Calculations on TaNbTiN3 in No. 190 with PBE (remark: doubtful: it includes the strain energy of another functional's geometry) yield an energy relative to the P-6 order of -10.71 meV/atom.